First-principles data

When a W atom (in Cl5W; bonded to 5 Cl, and to 3 Rh of the surface) of reacted WCl6 (split into Cl5W (on Rh) and Cl (on Rh)) on clean Rh(111) (adsorbed at a surface density of 1.01 × 10¹⁴ per cm²) is calculated with RPBE ΔSCF on r²SCAN+rVV10 geometries (remark: not checked against measurements; other products may be lower; less sure for a transition metal in a compound), the ΔBE(W 4f7/2) vs. W bonded to 6 Cl in gas-phase WCl$_6$, after adding the work function Φ of the adsorbate-free surface is -5.34 eV.

We ran r²SCAN ΔSCF on r²SCAN+rVV10 geometries on a W atom (in F5W; bonded to 5 F, and to Ru of the surface) of the adsorbed product of the step WF6 → WF5* + F* on clean Ru(0001) (adsorbed at a surface density of 0.99 × 10¹⁴ per cm²) (remark: not checked against measurements; the product may have lower forms; less sure for a transition metal in a compound) and found that its ΔBE(W 4f7/2) vs. W bonded to 6 F in gas-phase WF$_6$, after adding the work function Φ of the adsorbate-free surface is -7.17 eV, its initial-state (IS) shift of the W 4f7/2 core-electron binding energy from that of W attached to 6 F in gaseous WF$_6$, corrected by adding the adsorbate-free surface's work function is -2.91 eV and its core-hole screening part of ΔE$_B$(W 4f7/2) relative to W coordinated by 6 F in WF$_6$(g), with the adsorbate-free work function Φ added is -4.26 eV.

When a W atom (in F5W; bonded to 5 F, and to 2 W of the surface) of the adsorbed product of the step WF6 → WF5* + F* on clean W(110) (adsorbed at a surface density of 0.88 × 10¹⁴ per cm²) is calculated with r²SCAN ΔSCF on r²SCAN+rVV10 geometries (remark: not checked against measurements; the product may have lower forms; less sure for a transition metal in a compound), the ΔBE(W 4f7/2) vs. W bonded to 6 F in gas-phase WF$_6$, after adding the work function Φ of the adsorbate-free surface is -8.16 eV, the initial-state (IS) shift of the W 4f7/2 core-electron binding energy from that of W attached to 6 F in gaseous WF$_6$, corrected by adding the adsorbate-free surface's work function is -3.61 eV and the core-hole screening part of ΔE$_B$(W 4f7/2) relative to W coordinated by 6 F in WF$_6$(g), with the adsorbate-free work function Φ added is -4.55 eV.

We ran HSE06 ΔSCF on r²SCAN+rVV10 geometries on a W atom (in C12H31N4W; bonded to 4 N, and to O of the surface) of reacted W(NtBu)2(NMe2)2 (turned into C12H31N4W (with H from the slab, on O)) on amorphous Al2O3 with 7.2 OH per nm² (coverage 0.45 per nm²) (remark: not checked against measurements; one small patch, and a learned potential made the glass; the surface is metastable, as it has a lower form; other products may be lower; less sure for a transition metal in a compound) and found that its core-level W 4f7/2 binding-energy shift (relative to W bonded to 4 N in gaseous W(NtBu)2(NMe2)2) is 0.67 eV.